First-principles data

rev-vdW-DF2 gives O elimination from adsorbed MoO$_{2}$(acac)2, giving MoO(acac)2* and O*, on Mo(110) at an Al precoverage of 14.3 nm⁻² (1.75 nm² cell, acac: acetylacetonate) (remark: this method missed its lab check on clean surfaces' barriers; no saddle, as the path falls straight to the products) a peak energy of the proposed reaction pathway with respect to the adsorbed reactant of 0.12 eV and an E$_{max}$ of the proposed path vs. gas-phase reactant of -4.97 eV. ωB97M-V/SMD//B3LYP-D4 gives the intermediate in the aqueous cleavage of the Si-O bond of Si(C6H5)(OH)2-OSiH3 (a cluster model of a low-k film or a silane's monolayer) by F⁻ (3 further explicit waters, etchant at 1 mol/L, associative path; at this point: adduct) a Si–O(leaving group) Wiberg bond index of 0.52, an IAO net charge q(Si) of the central atom of 1.81 e, an IAO charge on the leaving O of -1.02 e and a Si-F Wiberg bond order (new bond) of 0.45. RPBE-D3//r2SCAN+rVV10 gives AlEt3 adsorbed on bare wurtzite ZnO(10-10) (molecular adsorbate, areal density 0.75 nm⁻²) (remark: not checked against measurements; counts from the monomer, though the vapour can be largely dimers) an adsorption energy, negative when adsorption is favourable of -2.71 eV. r2SCAN meta-GGA gives an O atom (bonded to 2 In and 1 Ga; 3.09 Å from the defect) at an O vacancy holding one H (charge +1; as H on metal; the missing O was bonded to 2 In and 1 Ga; nearest metals In at 1.9 Å, In at 2.1 Å, Ga at 2.7 Å, Ga at 3.1 Å and Ga at 3.4 Å) in amorphous In-Ga-Zn oxide (In:Ga:Zn = 3:2:1) (remark: not checked against measurements; a learned potential made the glass; without the cell's charged background, about 0.2 eV higher per unit of positive charge; with the core hole its sign may differ) an initial-state O 1s core-level shift (CLS) from the mean O binding energy in the defect-free film of -0.10 eV and an initial-state O 1s core-level binding energy shift relative to the same atom in the defect-free structure of 0.05 eV. RPBE on rescaled r2SCAN geometries gives an unsupported 0.62-nm-thick nanosheet with (010) faces, made of titanium disilicide (space group Fddd) (ordered nitrogen adatoms on the upper surface at 4.9 per nm², 9 atomic planes, both surfaces ending in silicon and cut 0.72 Å above the nearest underlying titanium plane, axes a, b, c in order of increasing length) (remark: not checked against measurements; partly reconstructed from the ideal cut) an E$_{ads}$ per N atom (vs. ½ N$_{2}$, negative = exothermic, ZPE excluded) of -0.21 eV. DD-PBE0 on HSE06 geometries predicts that a N substitutional on O next to a Ti substitutional on In (N$_\text{O}$–Ti$_\text{In}$) in bixbyite indium(III) oxide (charge +1, spin 1/2, on the In site with 6 O at a mean 2.19 Å, about C1 symmetry, nucleus: O with 4 In at 2.14 to 2.23 Å, 2.87 Å from the atom with the most spin) (remark: this charge is never the stable one) has a ¹⁷O A$_{iso}$ of -7.22 MHz, an anisotropic part b of the ¹⁷O hyperfine interaction (A∥ = a$_{iso}$ + 2b) of -5.10 MHz, a nuclear quadrupole coupling constant of ¹⁷O of 1.27 MHz and a N↑ − N↓ in the atom's Voronoi cell of 0.028 electrons. RPBE//rev-vdW-DF2 predicts that Ir(acac)3* → Ir(CH$_{3}$C(O)CC(CH$_{3}$)O)(acac)2* + H* on CO-modified Ir(211) (CO coverage 5.5 nm⁻²) (1.82 nm² cell, acac: acetylacetonate) (remark: any barrier to entering the layer is left out) has an E$_{TS}$ relative to the gas-phase reactant of 3.15 eV. r2SCAN meta-GGA predicts that an In atom (neighbours O at 2.07, 2.10, 2.25, 2.25, 2.26 and 2.39 Å; nearest metal Zn at 3.14 Å) in non-crystalline In–Ga–Zn oxide with [In]:[Ga]:[Zn] = 10:1:1 (quenched structure 7, no defects) (remark: not checked against measurements; a learned potential made the glass) has an initial-state In 1s core-level shift (CLS) from the mean In binding energy in the defect-free film of 0.12 eV. DFT (PBEsol) predicts that adsorbed atomic Cl on the (111) surface of Co (space group Fm-3m) (unreconstructed, with the B step (close-packed, with a triangular microfacet), on the vicinal (332) surface with terraces 11.3 Å wide, one Cl per 7.3 Å of step, with Cl at the step, in an hcp hollow, bonded to 1 Co of the step's edge and 2 Co of the terrace) (remark: not checked against measurements; on a coarse k-mesh; may be a saddle) has a relative energy ΔE with respect to the preferred site at the step of 0.29 eV. HISS gives a substitutional As atom next to a substitutional Te atom (As$_\text{Si}$–Te$_\text{Si}$) in silicon (μ$_{tot}$(q = +2) = 1 μB, μ$_{tot}$(q = +1) = 0 μB) (remark: it has rearranged away from the named sites; the pair isn't bound at some charges; such values missed their lab check) a vertical PL energy, conduction band electron captured by the defect at q = +2 of 0.84 eV and a vertical photoionization energy for hole emission from charge state +2 of 0.58 eV. r2SCAN+rVV10 gives a surface Ti atom (bonded to H and 9 Ti; level with the adsorbate-free surface's top heavy atom; one of 2 alike) beside the adsorbed product of the step N2H4 → NHNH2* + H* (N2H4 dissociates at a bond to H) on bare Ti(0001) slab (areal coverage of 0.84 per square nanometer) (remark: the product may have lower forms) a titanium–hydrogen bond length of 1.98 angstrom, a lower end of the Ti–Ti bond-length range of 2.75 angstrom and a longest Ti–Ti bond length of 2.97 angstrom. r2SCAN meta-GGA gives Ge impurity in molybdenum phosphide (space group P-6m2) (rich limits from the elemental reference phases or the onset of spontaneous vacancy formation, neglecting secondary compound phases) (remark: this method missed its lab check; this route is in doubt) an equilibrium activation energy Q for diffusion via Mo vacancies in the Mo-rich limit, measured from its lowest-energy site of 10.17 eV and an activation energy for Mo-vacancy-mediated diffusion at equilibrium under P-rich conditions, referenced to the most stable site of 5.93 eV. HSE06 on r2SCAN geometries gives cubic BN (F-43m) with Si on 3.12% of the B sites (2.7×10²¹ cm⁻³) (periodic array of neutral dopants, at the undoped r2SCAN lattice, no spin-orbit coupling) (remark: this method missed its lab check) a calculated ΔE$_{g}$ on doping (host-like band edges) of -0.285 eV. TASK gives an N vacancy near the interface of SiO2 on Si3N4 (model 2) (2.2 Å from interface 2 in a-Si$_{3}$N$_{4}$, coordinated by 3 Si) (remark: one site in one model; a metastable level in HSE06; the same calculation in HSE06 missed its lab check) a +1/0 CTL referenced to the VBM of amorphous Si$_{3}$N$_{4}$ of 2.66 eV and a 0/-1 CTL referenced to the VBM of amorphous Si$_{3}$N$_{4}$ of 2.28 eV. DFT (PBEsol) predicts that the band of the bend of SH bonded to Ge (the lower in wavenumber of 2 such; one mode per cell) at the reacting site before the step S-H* + SiMe3(NMe2) → S-SiMe3* + HNMe2 on Ge(100)-(2×1) surface made up of H–Ge–Ge–SH dimers with all SH groups on one side of the row (1.3 nm² surface cell) (remark: not checked against measurements; rough, from few k-points) has an absolute IR intensity A per cell (E ∥ surface, both directions summed) of 54 km/mol. r2SCAN with HSE06 band edges predicts that Mg on Zn's site in Zn4SeS3 (space group P-43m) (an ordered alloy) has a single stable charge state of the dopant of 0.00 e. r2SCAN meta-GGA predicts that an O atom (bonded to 2 In and 2 Zn; 3.41 Å from the defect) (the higher in shift of 2 such) at an O vacancy (charge +2; the missing O was bonded to 1 In, 1 Ga and 2 Zn; nearest metals Zn at 2.6 Å, In at 2.6 Å, Ga at 2.7 Å, Zn at 2.8 Å and Ga at 3.2 Å) in non-crystalline In–Ga–Zn oxide with [In]:[Ga]:[Zn] = 1:1:4 (remark: not checked against measurements; a learned potential made the glass; without the cell's charged background, about 0.2 eV higher per unit of positive charge; with the core hole its sign may differ) has an initial-state O 1s core-level shift (CLS) from the mean O binding energy in the defect-free film of 0.14 eV and an initial-state O 1s core-level binding energy shift relative to the same atom in the defect-free structure of 0.12 eV. HSE06 hybrid DFT gives In_P near the pseudomorphic In$_{0.5}$Ga$_{0.5}$As/InP(001) heterointerface (2.1 Å into the InP from interface 1, at a site bonded to 4 In, Fermi level at the VBM of In0.5Ga0.5As, against tetragonal In and black P) (remark: one site in one model; a hybrid's energy for a metal is a doubtful reference; not checked against measurements) an E$_{f}$ (q = +2) of 2.91 eV, an E$_{f}$ (q = +1) of 2.76 eV, an E$_{f}$ (q = 0) of 2.91 eV, an E$_{f}$ (q = -1) of 3.39 eV and an E$_{f}$ (q = -2) of 4.28 eV. r2SCAN-D4//ωB97X-D3(BJ) predicts that the gas-phase ion-pair formation e⁻ + GeCl(NMe2) → GeCl⁻ + NMe2⁺ (rearranged) + e⁻ (remark: not checked against measurements) has a thermodynamic threshold (T = 0 K) of 7.77 eV. r2SCAN meta-GGA predicts that a Cd substitutional on Ga next to a Ga vacancy (Cd$_\text{Ga}$–V$_\text{Ga}$) in gallium(III) nitride (μ$_{tot}$(q = -2) = 2 μB, μ$_{tot}$(q = -3) = 1 μB) (remark: the pair isn't bound at some charges; such barriers missed their lab check, and real ones can be far lower) has a nonradiative electron capture barrier in the Marcus approximation, charge state -2 before capture of 0.06 eV and a Marcus-theory energy barrier to hole capture, initial charge -3 of 0.98 eV. PBEsol (partly with r2SCAN force constants) + T-matrix and Boltzmann transport gives a Ta substitutional on Ga (Ta$_\text{Ga}$) in gallium(III) arsenide (+2 charge state, 1 × 10²⁰ defects per cm³, excluding phonon scattering by free carriers) (remark: the same calculation in r2SCAN missed its lab check on dopants that give free carriers; the defect's scattering is probably a little low; from a small supercell, whose images affect the defect strongly) a κ$_{lat}$ at 300 K with boundary scattering (L = 20 nm) of 4.20 W/(m·K), a κ$_{lat}$ at 300 K with boundary scattering (L = 100 nm) of 7.27 W/(m·K) and a κ$_{lat}$ at 300 K with boundary scattering (L = 1000 nm) of 11.6 W/(m·K). HSE06 hybrid DFT predicts that substitutional zinc (Zn_Hf) near the interface in an amorphous HfO$_{2}$-on-InGa$_{3}$Zn$_{2}$O$_{8}$ stack, both layers amorphous (5.6 Å from interface 2 in a-HfO$_{2}$, coordinated by 7 O) (remark: one site in one model; a metastable level; involves a charge at which the stack's own anions bond to each other; not converged with the cell's size; this method missed its lab check) has a +2/+1 CTL referenced to the VBM of amorphous InGa$_{3}$Zn$_{2}$O$_{8}$ of 1.29 eV, a separation between the amorphous InGa$_{3}$Zn$_{2}$O$_{8}$ conduction-band edge and the +2/+1 trap level, E$_{C}$ − E$_{t}$ of 1.57 eV, a +2/+1 CTL referenced to the VBM of amorphous HfO$_{2}$ of 1.18 eV and a separation between the amorphous HfO$_{2}$ conduction-band edge and the +2/+1 trap level, E$_{C}$ − E$_{t}$ of 4.37 eV. HSE06 hybrid DFT predicts that a Fe substitutional on Ga next to a Mg substitutional on Ga (Fe$_\text{Ga}$–Mg$_\text{Ga}$) in β-gallium(III) oxide (most stable geometry for each charge state) (remark: the supercell may bias an open shell's anisotropy; not checked against measurements) has a lowest diagonal component of the elastic dipole tensor in its principal axes, for charge state +1 and a Fermi level at the valence band edge (positive if it swells the crystal) of -1.7 eV, an intermediate principal component of the defect elastic dipole in charge state +1, Fermi energy at the valence-band maximum, positive for a defect that expands the host of -0.8 eV and a P$_{1}$ in the +1 charge state for E$_{F}$ = E$_{v}$ (elastic dipole principal values ordered P$_{1}$ ≥ P$_{2}$ ≥ P$_{3}$, positive for dilatation of the crystal) of -0.4 eV. HISS predicts that oxygen vacancy with incorporated fluorine near the interface between amorphous ZrO$_{2}$ and the amorphous Al$_{2}$O$_{3}$ beneath it (0.1 Å into the a-Al$_{2}$O$_{3}$ from interface 1) (remark: one site in one model; the defect moves or rebonds away from this site; a lower structure may be missing; includes a wider rearrangement of the stack; not checked against measurements) has a dissociation energy for release of a free F atom, defect charge q = +2 in both initial and final states of 1.39 eV, a binding energy E$_{b}$ referenced to an isolated F atom, positive for a bound state, for the Fermi level at the valence band maximum of amorphous ZrO$_{2}$ of 2.77 eV and an energy required to remove the F atom to a free atom, with the Fermi level at midgap of amorphous ZrO$_{2}$ of 3.57 eV. r2SCAN+rVV10 with HSE06 band edges + a hydrogenic model with r2SCAN's band mass gives an I substitutional on S (I$_\text{S}$) in ordered GeSe$_{0.25}$S$_{0.75}$ (space group P-1) (ordered alloy phase, Wyckoff 2i, CN = 3 (Ge), d$_{avg}$ = 2.43 Å, growth giving the lowest defect E$_{f}$, element-referenced chemical potentials I: -1.06 eV, S: -0.6 eV) (remark: not converged with the cell's size; not checked against measurements) an energy of formation for net charge 0 with the electron chemical potential at the VBM of 2.45 eV. r2SCAN meta-GGA predicts that Cd migration by the interstitial mechanism in IrSi (space group Pnma) (axes b < a < c) (remark: not checked against measurements) has a diffusion barrier along [010] of 1.69 eV, a migration barrier in all three dimensions of 2.08 eV and a dissolution energy of Cd at the rate-limiting saddle point (reference: bulk cadmium) of 5.20 eV. HSE06-D3(BJ)//r2SCAN+rVV10 predicts that the etch step *Al + *OH + HF(g) + NH3(g) → *Al-F + H2O(g) + NH3(g) (HF turning OH into H2O, with NH3 as the proton's relay) on hydroxylated α-Al2O3(1-102), with 4.1 terminal OH and 4.1 bridging OH per nm² (1.22 nm² cell) (remark: not checked against measurements; a better way to the gas may need less) has a ΔE for desorbing both volatile reaction products of 2.64 eV. r2SCAN+rVV10 gives an F atom (bonded to C; one of 2 alike) of intact adsorbed CHF3 on clean cubic TaN(100) in a distorted geometry (areal coverage of 0.65 per square nanometer) (remark: the thin slab distorts; the surface is metastable, as it has a lower form) a fluorine–carbon bond length of 1.32 angstrom and a z coordinate relative to the highest non-hydrogen atom of the slab without adsorbate of 3.9 angstrom. HSE06 + one-dimensional multiphonon theory gives a Mg substitutional on Cu (Mg$_\text{Cu}$) in copper(I) oxide (space group Pn-3m) (spin state with total moment 1 μB for defect charge 0 and 0 μB for defect charge -1, metastable form of the defect at charge 0) (remark: such values missed their lab check badly, and real capture can be far faster) a direct MPE electron capture cross section at 300 K (initial charge 0) of 2.6e-14 cm², a direct MPE electron capture cross section at 150 K (initial charge 0) of 2.1e-14 cm², a direct MPE electron capture cross section at 450 K (initial charge 0) of 2.9e-14 cm², a nonradiative electron capture coefficient at 300 K, direct multiphonon emission, for a center initially in charge state 0 of 3.3e-07 cm³/s and a thermal activation energy of σ$_{n}$ near 300 K, electron capture at q = 0 of 0.01 eV. RPBE predicts that substitutional S_Si at the coincidence boundary between B20 CoSi (001) and bcc Ta (110) (1 solute per 1.15 nm², 6:15 surface unit cell match, twist angle 1°, Ta strain 2.7% and -3.2%) (remark: the same calculation in r2SCAN missed its lab check; an idealized interface, with no sites tried inside the Ta; the interface was relaxed in a higher electronic state; the host has moments that may be an artifact; the conductor would break within itself first) has a ΔW$_{sep}$ per solute atom (Rice-Wang), solute on the Ta fracture surface, negative for embrittlement of -1.85 eV. HSE06 on r2SCAN geometries gives an O atom (bonded to 2 In and 2 Ga; to 1 In and 2 Ga without the defect; 3.49 Å from the defect) at an O vacancy (charge 0; the missing O was bonded to 1 In and 2 Ga; nearest metals In at 1.3 Å, Ga at 1.6 Å, In at 3.5 Å, Ga at 3.5 Å and Ga at 3.5 Å) in amorphous indium gallium oxide with an atomic In:Ga ratio of 1:1 (remark: such values missed their lab check; a learned potential made the glass; includes a lasting rearrangement of the glass; the sign means little, as η is near 1) a ¹⁷O NMR quadrupolar coupling parameter C_Q of -2.91 MHz. HSE06 hybrid DFT predicts that Ni on Zn's site in MgZn3Se4 (space group P-43m) (an ordered alloy) (remark: this method missed its lab check on levels) has a ZPL energy for hole capture by the -1 charge state of 2.01 eV, an E$_{rel}$ (h⁺ capture at q = -1) of 0.24 eV, an average vibrational quantum for hole capture by a center of charge -1 of 26 meV, a Huang–Rhys factor S (lower bound, hole capture, q = -1) of 9.6, a classical activation energy for non-radiative capture of a hole by the defect with charge -1 of 3.19 eV and a luminescence peak if a centre of charge -1 captures a hole radiatively of 1.77 eV.